We ran AM05 on orthorhombic Mo2W2TiHf (Imm2, No. 44) (+1% isotropic strain within the (001) plane) and found that its density of states within about 0.2 eV of the Fermi energy is 0.491 states/eV per atom.
We ran GGA-PBE on monoclinic W2VTa (P2/m, No. 10) and found that its density of states within about 0.2 eV of the Fermi energy is 0.830 states/eV per atom, its Hill-averaged shear modulus G_H is 74.89 GPa, its E_VRH is 203.8 GPa, its isotropic Poisson ratio (VRH) is 0.361, its longitudinal acoustic velocity (polycrystalline average) is 4.691 km/s and its transverse sound velocity v_t of the polycrystalline aggregate is 2.190 km/s.
When Ti2P2As3I3 (Cm) (-3% uniaxial strain along [010]) is calculated with GGA-PBE, the density of states within about 0.2 eV of the Fermi energy is 0.381 states/eV per atom.
We ran GGA-PBE on monoclinic MoWTi2Si4 (Pm, No. 6) (+2% isotropic strain within the (001) plane) and found that its density of states within about 0.2 eV of the Fermi energy is 0.464 states/eV per atom, its strain energy per atom is 10.42 meV atom⁻¹ and its average in-plane stress (σ_xx + σ_yy)/2 (tensile > 0) is 5.966 GPa.
We ran optB88-vdW on trigonal TaSi4C5 (P3m1, No. 156) and found that its density of states within about 0.2 eV of the Fermi energy is 0.268 states/eV per atom.
When rhombohedral WHfCSi (R3m, No. 160) is calculated with GGA-PBEsol, the density of states within about 0.2 eV of the Fermi energy is 0.400 states/eV per atom and the avg. Fermi velocity v_F is 3.898 10⁵ m/s.
When orthorhombic Ni2Fe2O (Cmmm, No. 65) (ε_[001] = +0.75%, uniaxial) is calculated with GGA-PBEsol, the density of states within about 0.2 eV of the Fermi energy is 0.713 states/eV per atom, the spin polarization ratio near the Fermi energy is -54.85 %, the highest spin magnetic moment among all atomic sites is 2.906 μB, the strain energy per atom is 0.323 meV atom⁻¹ and the uniaxial normal stress (compression negative) is 1.402 GPa.
When hcp Mg (ε_[11-20] = +1.5%, uniaxial) is calculated with LDA, the density of states within about 0.2 eV of the Fermi energy is 0.409 states/eV per atom and the uniaxial normal stress (compression negative) is 0.132 GPa.
We ran GGA-PBE on cubic Al2CoCu (Fm-3m, No. 225) and found that its density of states within about 0.2 eV of the Fermi energy is 0.532 states/eV per atom and its avg. Fermi velocity v_F is 5.431 10⁵ m/s.
We ran GGA-PBEsol on cubic ZnHg3 (Fm-3m, No. 225) and found that its density of states within about 0.2 eV of the Fermi energy is 0.290 states/eV per atom and its relative energy E_rel (reference: Pm-3m structure) is 11.52 meV atom⁻¹.
When orthorhombic Mo5Ta3 (Pmmm, No. 47) (+3% (010) biaxial strain, out-of-plane dimension fixed) is calculated with GGA-PBEsol, the density of states within about 0.2 eV of the Fermi energy is 0.595 states/eV per atom, the strain energy per atom is 45.68 meV atom⁻¹ and the average in-plane stress (σ_xx + σ_yy)/2 (tensile > 0) is 14.53 GPa.
We ran GGA-PBE on CaNiPCl (I-4m2) and found that its density of states within about 0.2 eV of the Fermi energy is 0.641 states/eV per atom.
When Ta2CN (P-6m2) (+2.4% uniaxial strain along [0001]) is calculated with GGA-PBE, the density of states within about 0.2 eV of the Fermi energy is 0.545 states/eV per atom, the avg. Fermi velocity v_F is 3.747 10⁵ m/s, the strain energy per atom is 14.44 meV atom⁻¹ and the uniaxial normal stress (compression negative) is 17.03 GPa.
When rhombohedral Nb2Ti2ZrN5 (R3m, No. 160) is calculated with GGA-PBE (remark: doubtful), the density of states within about 0.2 eV of the Fermi energy is 0.398 states/eV per atom.
We ran GGA-PBE on orthorhombic SnGaCuAg5 (Pmm2, No. 25) (at 2.5 gigapascals) and found that its density of states within about 0.2 eV of the Fermi energy is 0.269 states/eV per atom.
When tetragonal GaPb (I-4m2, No. 119) is calculated with GGA-PBE, the density of states within about 0.2 eV of the Fermi energy is 0.602 states/eV per atom and the avg. Fermi velocity v_F is 10.14 10⁵ m/s.
When rhombohedral Al4CoPt3 (R3, No. 146) is calculated with GGA-PBEsol, the density of states within about 0.2 eV of the Fermi energy is 0.586 states/eV per atom.
When hexagonal VTa2N3 (P-6m2, No. 187) is calculated with r²SCAN (remark: doubtful), the density of states within about 0.2 eV of the Fermi energy is 0.053 states/eV per atom.
We ran GGA-PBEsol on trigonal VWS3Te (P3m1, No. 156) (in the unit cell of WMoS3Te) and found that its density of states within about 0.2 eV of the Fermi energy is 0.479 states/eV per atom, its spin polarization ratio near the Fermi energy is -34.76 % and its highest spin magnetic moment among all atomic sites is 0.523 μB.
When tetragonal Al2NAs (P-4m2, No. 115) is calculated with GGA-PBE, the density of states within about 0.2 eV of the Fermi energy is 0.228 states/eV per atom and the avg. Fermi velocity v_F is 4.757 10⁵ m/s.
When cubic AlGaO3 (Pm-3m, No. 221) is calculated with GGA-PBEsol, the density of states within about 0.2 eV of the Fermi energy is 0.420 states/eV per atom.
We ran PW91 on rhombohedral B2NAs (R3m, No. 160) and found that its density of states within about 0.2 eV of the Fermi energy is 0.023 states/eV per atom.
We ran GGA-PBEsol on orthorhombic NiPtCoMn (Pmmm, No. 47) (+3% isotropic strain within the (001) plane) (remark: doubtful) and found that its density of states within about 0.2 eV of the Fermi energy is 1.223 states/eV per atom, its spin polarization ratio near the Fermi energy is -11.41 %, its strain energy per atom is 11.30 meV atom⁻¹ and its average in-plane stress (σ_xx + σ_yy)/2 (tensile > 0) is 5.458 GPa.
When HfTiSe4 (Cmmm) (+1.5% uniaxial strain along [100]) is calculated with GGA-PBEsol, the density of states within about 0.2 eV of the Fermi energy is 0.148 states/eV per atom, the strain energy per atom is 2.266 meV atom⁻¹ and the uniaxial normal stress (compression negative) is 2.137 GPa.